Simulation summary

crystal; space group; case; theory; remark; energy of substitution [eV]
rhombohedral Bi; R-3m; point defect Sb_Bi, 1 out of 32; AM05; doubtful: it includes the strain energy of another functional's geometry; 0.0
In4Ga4Se7Te; Pm; Hg substituting for In (site 1 of 4), 1 in 8; rVV10; -; 1.1
triclinic K2Cu3Ge5O14; P-1; point defect In_Ge (site 3 of 3), 1 out of 5; MS0; doubtful: it includes the strain energy of another functional's geometry; 2.3
2H-NbSe2; P63/mmc; O substituting for Se, 1 in 16; r2SCAN+D3(BJ)-ATM; doubtful: the cells may differ in a second way, such as a distortion that only some of them made, so their differences needn't come from the stated change; -2.0
orthorhombic Sr2CuO3; Immm; point defect Ba_Sr, 1 out of 10; HSE; -; 0.5
cubic WCrMn4; F-43m; point defect Mo_W, 1 out of 4; TM; doubtful: it includes the strain energy of another functional's geometry; 0.1
TiTa6Nb2; P-3m1; Mo substituting for Nb, 1 in 8; MACE-MPA-0 (machine-learned potential); -; -0.3
monoclinic TiNi2Al5; P2/m; point defect Ga_Al (site 3 of 4), 1 out of 20; HSE; -; 0.1
tetragonal Y5Ag; P4/mmm; point defect Zr_Y (site 1 of 3), 1 out of 20; r2SCAN+SOC; -; 0.3
orthorhombic Ca2HfPt7P3; F222; point defect Pd_Pt (site 2 of 4), 1 out of 14; AM05; doubtful: it includes the strain energy of another functional's geometry; 0.2
triclinic CuFeBr3I; P1; point defect S_Br (site 2 of 3), 1 out of 12; HSE; -; 1.6
SrCa2LaIr; P2/m; Fe substituting for Ir, 1 in 6; r2SCAN+rVV10; doubtful: it includes the strain energy of another functional's geometry; 2.5
cubic HfRuRhIn; F-43m; point defect Al_In, 1 out of 8; r2SCAN+SOC; doubtful: it includes the strain energy of another functional's geometry; -1.0
monoclinic La3Pd4Ge4; C2/m; point defect Ga_Ge (5-fold site), 1 out of 12; HSE; doubtful: it includes the strain energy of another functional's geometry; 0.1
Au7ZnIn2Sb2; Fmmm; Cu substituting for Au (6-fold site), 1 in 14; r2SCAN+rVV10; -; 0.5
hexagonal SnTe2; P6_3mc; point defect I_Te (site 1 of 2), 1 out of 16; DFT-LDA; doubtful: it includes the strain energy of another functional's geometry; -0.8
orthorhombic Sr2CaO3; Fddd; point defect Sb_Ca, 1 out of 4; MACE-MPA-0 (machine-learned potential); -; 4.4
monoclinic Sn5Te6; C2/m; point defect P_Te (site 1 of 3), 1 out of 18; r2SCAN+rVV10; doubtful: it includes the strain energy of another functional's geometry; 0.9
monoclinic ScIn2Hf4N7; C2/m; point defect Ge_In, 1 out of 4; DFT-LDA; doubtful: it includes the strain energy of another functional's geometry; 0.3
CsRbHgTe; F-43m; Se substituting for Te, 1 in 8; PET-OMat-S (machine-learned potential); -; 0.0
ScTi2Al4; I4/mmm; W substituting for Ti, 1 in 8; GGA-PBEsol; -; 0.3
RbK2I3; Immm; Ba substituting for K, 1 in 10; r2SCAN+SOC; doubtful: it includes the strain energy of another functional's geometry; 1.0
In3GaAl2Sb6; P2; Tl substituting for Al, 1 in 4; MACE-MPA-0 (machine-learned potential); -; 0.6
orthorhombic Ca3SiO; Imma; point defect Br_Si, 1 out of 6; r2SCAN+D3(BJ); doubtful: it includes the strain energy of another functional's geometry; 1.0